Computed values

| formula | symmetry | system | theory | volume [Å³/atom] |
|---|---|---|---|---|
| Al8N2P4SbAs | Fmm2 | ε_[001] = +1.5%, uniaxial | PBEsol | 18 |